## a free-standing (111) film of 5 cation layers cut from polar orthorhombic (Pca21) Hf0.5Zr0.5O2, polar axis c, Hf and Zr in alternate planes, with 6 H2O taken up on each face per 45 Å² cell
PBEsol on r²SCAN+rVV10 geometries results
remark: the same calculation in r2SCAN+rVV10 missed its lab check; includes the effect of the field from its faces' net charge
[E(slab + n H2O) − E(bare slab) − n E(H2O)]/n: -0.990 eV

## freestanding (001)-oriented HfO2 thin film 6 cation layers thick, cut from the ferroelectric orthorhombic Pca2_1 phase, polar c axis, -3% in-plane biaxial strain, 1 OH⁻ on the P+ face and 1 H⁺ on the P− face per 25 Å²
PBEsol on r²SCAN+rVV10 geometries results
remark: not checked against measurements; rough, as the bare film leaves this phase
reaction energy relative to the bare film per pair of charges added to the surfaces, with uptake of H2O (negative if favorable): -0.801 eV